Computed values

Calculations on a neutral phosphorus antisite on the arsenic site (site 2 of 2) in In3PAsSb (Pm, monoclinic) (24-atom supercell, referenced to the pure elements) with SevenNet-0 (machine-learned potential) yield a formation energy of 0.13 eV.
With r²SCAN+rVV10, we obtain for an iron-for-tungsten substitution (4-fold site) in lanthanum(III) tungstate (C2/c, monoclinic) (sublattice concentration 1/6) a net spin magnetisation per cell of 2 μ_B and a highest spin magnetic moment among all atomic sites of 1.324 μ_B.
With DFT-LDA, we obtain for a neutral Se-on-Ga antisite (site 4 of 4) in Ga4Se3S (C2/m) (32-atom cell, from the pure elements) (remark: doubtful: it includes the strain energy of another functional's geometry) a formation energy of 2.47 eV.
Calculations on Al2FeRu (Fm-3m, cubic) with r2SCAN meta-GGA yield an a of 5.871 Å.
With PBEsol+DMFT, we obtain for an oxygen-for-nitrogen substitution (next to 3 Mo and 3 Ru) in RuCrMo2N4 (P-3m1, trigonal) (sublattice concentration 1/16) a largest lasting magnetic moment of any d shell in the paramagnetic regime of 1.463 μ_B and a largest equal-time local magnetic moment of any d shell of 2.344 μ_B.
With HSE06 hybrid DFT, we obtain for an aluminum-for-cobalt substitution in AuCo4Zr (F-43m, cubic) (sublattice concentration 1/16) an energy of substitution of -0.74 eV.
Calculations on Ru4YP2(001) (P42/mnm, tetragonal) (slab thickness = 9.4 Å) with HSE06 hybrid DFT yield a calculated energy band gap of 0.00 eV.
With MACE-MPA-0 (machine-learned potential), we obtain for AgCaGe2(010) (Pnma, orthorhombic) (slab thickness = 10.8 Å) a surface energy per unit area of 0.77 J/m².
Calculations on Sn3Ge5C2 (Imm2, orthorhombic) with rev-vdW-DF2 yield a lowest q = 0 optical phonon frequency ν_opt (minus sign if imaginary) of 36.68 1/cm.
Calculations on δ-Al3Ni2 (P-3m1) with DFT (PBEsol) yield a DOS within ~0.2 eV of EF of 0.263 states/eV per atom.
Calculations on ZnNiCoGe (F-43m, cubic) with PBEsol+DMFT yield a largest lasting magnetic moment of any d shell in the paramagnetic regime of 0.373 μ_B and a largest equal-time local magnetic moment of any d shell of 1.377 μ_B.
Calculations on a neutral Mg vacancy in Rb2MgCl2Br2 (I4/mmm) (35-atom cell) with r2SCAN meta-GGA yield an avg. 1NN radial relaxation around the defect (+ outward, − inward) of 0.114 Å and a maximum change in position of a host atom of 0.144 Å.
Calculations on the (11-20) surface of Zn3S2Te (P3m1) (4.0 Å film) with DFT (PBEsol) yield a surface energy per unit area of 0.27 J/m².
With r2SCAN meta-GGA, we obtain for Zn5CuIr2 (I4/mmm, tetragonal) an a of 5.344 Å and a c-axis length of 7.446 Å.
Calculations on Si substituting for Te (3-fold site) in beta-As2Te3 (R-3m) (1 in 21) with HSE06 hybrid DFT (remark: doubtful: it includes the strain energy of another functional's geometry) yield an energy of substitution of 1.13 eV.
Calculations on Ir3Na3Cs6O2Cl16 (P1, triclinic) (middle pair) with HSE06 hybrid DFT yield an a of 9.558 Å, a b-axis length of 10.12 Å, a c-axis length of 9.859 Å and a minimum O–O separation of 4.701 Å.